* AuO$_{2}$Sc in R-3m, rhombohedral, on the lattice of AgScO2: evGW@r²SCAN calculated smallest direct gap 3.646 eV
* MnRh2Al4 in R-3m: PBEsol volume 14.5 Å³ per atom
* RbSe$_{2}$Ti in C2/c, monoclinic: r²SCAN largest spin moment on one atom 0.877 μB
* Ir4Cd3Si in I4/mmm: HSE06 formation energy -0.01 eV per atom
* Al$_{2}$Bi$_{3}$O$_{9}$Sc in C2/m, monoclinic, on the lattice of ScBi3Fe2O9: HSE06 calculated smallest direct gap 2.720 eV
* Al$_{4}$Co$_{2}$Fe in I4mm, tetragonal: MACE-MPA-0 (machine-learned potential) bulk modulus 108 GPa
* CaO$_{6}$PPd in P312, trigonal, -2.4% biaxial strain in the (0001) plane: TM energy relative to the unstrained cell 14.61 meV/atom, mean in-plane stress, positive in tension -8.346 GPa
* Al$_{6}$Cr$_{6}$Mn in Immm, orthorhombic: LDA (VWN) (remark: doubtful) magnetic moment 0.27 μB per atom